At the DFT (PBE) level, LiInS2 (space group Pna2_1) (remark: doubtful: it includes the strain energy of another functional's geometry) shows a heat of formation of -0.94 eV per atom.
In the lab, GeTe (rhombohedral, R3m) at ambient pressure shows a highest zone-centre phonon of 140 cm⁻¹ (A1 mode, Raman). At the DFT-LDA level, α-GeTe (space group R3m) (under 1.5 GPa pressure) (remark: without LO-TO splitting) shows a top zone-centre optical mode of 122 1/cm.